{"formula": "α-Al2O3", "case": "Fe substitutional on Al (Fe_Al), charge -2, spin 3/2, about C3 symmetry, nucleus: Al with 6 O at 1.83 to 1.99 Å, 3.38 Å from the atom with the most spin, mean of 3 alike", "xc": "PBEsol on HSE06 geometries", "quadrupole coupling eQVzz/h of ²⁷Al [MHz]": -6.90, "net spin on the atom (in its Voronoi cell) [electrons]": 0.001}
{"formula": "wurtzite AlN", "case": "N on the Al site (N_Al), charge -1, spin 1/2, about Cs symmetry, nucleus: Al with 4 N at 1.85 to 1.92 Å, 2.98 Å from the atom with the most spin, mean of 2 alike", "xc": "HSE06", "quadrupole coupling eQVzz/h of ²⁷Al [MHz]": 5.91, "field-gradient asymmetry η": 0.58, "net spin on the atom (in its Voronoi cell) [electrons]": 0.005, "net d spin on the atom (in its PAW sphere) [electrons]": 0.002}